Computed values

Hf1 Ir1 O8 Ru2 (#47), (100)-plane biaxial strain: +4.5% | PBE | maximum first-shell bond length around iridium 2.047 Å | lattice strain perpendicular to the (100) planes -2.765 %